r²SCAN gives NiZn3 in Pm-3m a reflectance dip wavelength of 670 nm and a R_min at the reflectivity dip of 41 %.